DFT results

r2SCAN predicts that monoclinic Ni8Co4Fe (C2/m, #12) has a calculated density of 9.11 g/cc, an E_compound − E_competing phases of 35 meV atom⁻¹, an energy of cohesion of 4.70 eV per atom and an electronic DOS g(EF) of 0.82 per eV per atom. r2SCAN gives monoclinic HfY5N4 (C2/m, #12) a calculated density of 6.52 g/cc, an E_compound − E_competing phases of 101 meV atom⁻¹, an energy of cohesion of 6.10 eV per atom and an electronic DOS g(EF) of 0.33 per eV per atom. r2SCAN gives reidite (ZrSiO4) a calculated density of 5.15 g/cc, an E_compound − E_competing phases of 69 meV atom⁻¹ and an energy of cohesion of 6.97 eV per atom. Experimentally, it has a density of 5.16 g/cm³ (reidite, scheelite type). r2SCAN+rVV10 gives rhombohedral Zn4SeS3 (R3m, #160) a calculated density of 4.51 g/cc, an E_compound − E_competing phases of 9 meV atom⁻¹ and an energy of cohesion of 3.26 eV per atom. r2SCAN predicts that scheelite-type YVO4 (I41/a) has a calculated density of 4.78 g/cc, an E_compound − E_competing phases of 24 meV atom⁻¹ and an energy of cohesion of 6.63 eV per atom. Experimentally, YVO4 (zircon type, I41/amd) has a density of 4.25 g/cm³ (synthetic). r2SCAN gives orthorhombic CuPt2Zr (Pmmn, #59) a calculated density of 14.40 g/cc, an E_compound − E_competing phases of -24 meV atom⁻¹, an energy of cohesion of 6.13 eV per atom and an electronic DOS g(EF) of 0.35 per eV per atom. r2SCAN predicts that tetragonal GaCu2BSe4 (I-4, #82) has a calculated density of 5.63 g/cc, an E_compound − E_competing phases of 36 meV atom⁻¹ and an energy of cohesion of 3.74 eV per atom. r2SCAN+rVV10 predicts that tetragonal AlNaTe2 (I-42d, #122) has a calculated density of 3.84 g/cc, an E_compound − E_competing phases of 8 meV atom⁻¹ and an energy of cohesion of 3.27 eV per atom.